Calculated properties

AlBiO<sub>3</sub> (C2/m, #12) / DFT-HSE06 / energy of formation: -2.1 eV/atom
La<sub>5</sub>Ag<sub>4</sub>Al (P4/mmm, #123) / DFT-PBEsol / energy of formation: -0.3 eV/atom
Sr2CuO2ClBr (I4mm) / GAM / energy of formation: -1.8 eV/atom
PdGeTe<sub>4</sub> (P2/m, #10) / HSE06+D3(BJ) (remark: doubtful: it includes the strain energy of another functional's geometry) / energy of formation: -0.1 eV/atom
Ti<sub>12</sub>Cu<sub>3</sub>Ni (I4/mmm, #139) / r2SCAN+rVV10 / energy of formation: -0.1 eV/atom
Al<sub>3</sub>Y<sub>3</sub>AgCuZn (P-6, #174) / mBEEF (remark: doubtful: it includes the strain energy of another functional's geometry) / energy of formation: -0.5 eV/atom
LiBa<sub>2</sub>CuO<sub>4</sub> (P4/mmm, #123) / N12 / energy of formation: -1.8 eV/atom
Zn<sub>3</sub>Hg<sub>4</sub>STe<sub>6</sub> (R3m, #160) / DFT-r2SCAN / energy of formation: -0.3 eV/atom
AuAgCu2In2 (P3m1) / PET-OMat-S (machine-learned potential) / energy of formation: 0.0 eV/atom
Ge2SnSSe2 (P-3m1) / DFT-r2SCAN / energy of formation: -0.2 eV/atom
BeGePSb (Cc, #9) / DFT-HSE06 / energy of formation: -0.1 eV/atom
NaSbS<sub>2</sub> (C2/m, #12) / DFT-PBEsol / energy of formation: -0.7 eV/atom
Al2SSeTe (P1), P1 chemical order, 62% hetero-pairs / MS2 (remark: doubtful: it includes the strain energy of another functional's geometry) / energy of formation: -0.8 eV/atom
V2CrTe6 (C2/m) / vdW-DF (remark: doubtful: it includes the strain energy of another functional's geometry) / energy of formation: -0.3 eV/atom
CuInGe2O6 (R3) / DFT-PBEsol / energy of formation: -1.5 eV/atom
Cr<sub>2</sub>Ru<sub>5</sub>Rh<sub>5</sub> (P-4m2, #115) / DFT-PBEsol / energy of formation: 0.0 eV/atom